Computed values

Within HSE06, neutral antisite Te on the Bi sublattice (Te_Bi) (site 1 of 3) in Ge2Bi3SbTe8 [P1, No. 1] (28-atom cell, from the pure elements) (remark: doubtful: it includes the strain energy of another functional's geometry) is found to have a formation energy of 1.46 eV.

Within r2SCAN, B substituting for C (4-fold site) in Al6C3N2 [R-3m] (1 in 12) is found to have a lattice constant a of 3.261 Å, a lattice constant c of 40.50 Å, a mean distance from the doped site to its 4 nearest neighbours of 2.007 Å and a change in volume per atom of 0.919 %.

Within revTPSS, a neutral Ca vacancy defect (Vac_Ca) (site 2 of 2) in MgCa3O4 [P4/mmm, No. 123] (32-atom cell, from the pure elements) (remark: doubtful: it includes the strain energy of another functional's geometry) is found to have a formation energy of 8.77 eV.

Within PBEsol, Sn6CuNi [R-3, No. 148] is found to have a formation energy of -0.04 eV per atom.

Within HSE06, GaRu4Ti5 [P4/mmm, No. 123] is found to have a density of states within about 0.4 eV of the Fermi level of 0.343 states/eV per atom.

Within r2SCAN, neutral antisite In on the Si sublattice (In_Si) in a sheet of InSiTe3 (30-atom cell) is found to have a work function of 5.49 eV.

The (010) surface of AgInSTe [Cc] (4.3 Å film) was studied in r2SCAN, where its surface energy equals 0.31 J/m².

Within PBEsol, NbScSi [P4/nmm, No. 129] is found to have a volume of 18.1 Å³ per atom.